Calculated properties

Formula, Space group, Functional, Electron occupation of the 3d subshell per copper atom, Band center ε_3d − E_VBM of occupied Cu states [eV], Electron occupation of the 4d subshell per rhodium atom, Band center ε_4d − E_VBM of occupied Rh states [eV], Electron occupation of the 4s subshell per germanium atom, Band center ε_4s − E_VBM of occupied Ge states [eV]
CuRhGeS4, Imma, DFT-r2SCAN, 9.7, -1.98, 7.8, -2.90, 1.3, -9.28